First-principles data

Crystal & Space group & Method & G [GPa] & E [GPa] \\
\hline
monoclinic NbMo$_{2}$O$_{6}$ & Pc, #7 & r2SCAN+U & 87 & 231 \\
Sr2ScO3 & P4/nmm & DFT (r2SCAN) & 27 & 71 \\
tetragonal Cu$_{2}$MoO$_{5}$ & I4$_{1}$/a, #88 & r2SCAN+U & 36 & 97 \\
cubic KTcO$_{3}$ & Pm-3m, #221 & DFT (r2SCAN) & 124 & 308 \\
MgZrFe4 & F-43m & DFT-PBEsol & 87 & 222 \\
rhombohedral TiTaNb$_{2}$C$_{4}$ & R-3m, #166 & DFT (r2SCAN) & 213 & 519 \\
trigonal Co$_{3}$Pt$_{2}$O$_{7}$ & P3, #143 & DFT (r2SCAN) & 106 & 276 \\
monoclinic MnV$_{2}$O$_{5}$ & C2/c, #15 & r2SCAN+U & 61 & 156 \\
monoclinic Cu$_{3}$GaSe$_{3}$ & Cm, #8 & DFT (r2SCAN) & 27 & 71 \\
tetragonal Fe$_{7}$Al$_{8}$ & P4/mmm, #123 & DFT (r2SCAN) & 71 & 174 \\
tetragonal MoO$_{2}$ & I4$_{1}$/amd, #141 & r2SCAN+U & 49 & 134 \\
trigonal Co$_{2}$Ni$_{6}$Cu$_{2}$H$_{5}$ & P-3m1, #164 & DFT-PBEsol & 79 & 211 \\
cubic ScIrZnGa & F-43m, #216 & DFT (r2SCAN) & 23 & 64 \\
La3Mn2PN4 & P4/mmm & DFT (r2SCAN) & 74 & 185 \\
tetragonal TaW$_{2}$Mn$_{4}$B$_{4}$ & I4/mmm, #139 & DFT-PBEsol & 149 & 385 \\
Hf2TaC2N & P-3m1 & DFT (r2SCAN) & 206 & 498 \\
tetragonal Fe$_{3}$Ir$_{4}$Ga & P4/mmm, #123 & DFT (r2SCAN) & 91 & 243 \\
rhombohedral CsRb$_{3}$MgCr$_{3}$Cl$_{12}$ & R-3, #148 & r2SCAN+rVV10 & 21 & 54 \\
ThMn2Ge2 & I4/mmm & DFT (r2SCAN) & 64 & 158 \\
tetragonal Rb$_{2}$PdCr$_{2}$Te$_{4}$ & P4$_{2}$/nnm, #134 & r2SCAN+rVV10 & 11 & 29 \\
trigonal CuFeTeS & P3m1, #156 & DFT (r2SCAN) & 16 & 44 \\
monoclinic FeVO(PO$_{4}$) & C2/c, #15 & r2SCAN+U & 73 & 190 \\
orthorhombic Sc$_{3}$Pt$_{3}$Si$_{2}$ & Cmcm, #63 & DFT (r2SCAN) & 39 & 106 \\
tetragonal Ni$_{5}$CuSbSe$_{2}$ & I-4m2, #119 & DFT (r2SCAN) & 31 & 85 \\
tetragonal Mn$_{2}$GaAl & P4/mmm, #123 & DFT (r2SCAN) & 75 & 181 \\
tetragonal WFe$_{3}$Co$_{8}$Ga$_{4}$ & P4/mmm, #123 & DFT (r2SCAN) & 102 & 261 \\
CaB$_{2}$O$_{4}$(I) & - & DFT (r2SCAN) & 41 & 106 \\
Ra2SiO4 & C2/m & DFT (r2SCAN) & 27 & 72 \\
orthorhombic Cr$_{6}$Co$_{3}$NiSi$_{2}$C$_{2}$ & Ima2, #46 & DFT (r2SCAN) & 143 & 354 \\
cubic LiBiSe$_{2}$ & Fd-3m, #227 & r2SCAN+rVV10 & 26 & 64 \\
triclinic CuCoO$_{2}$ & P-1, #2 & r2SCAN+U & 25 & 69 \\
monoclinic CaYMnZrO$_{6}$ & Cc, #9 & DFT (r2SCAN) & 73 & 190 \\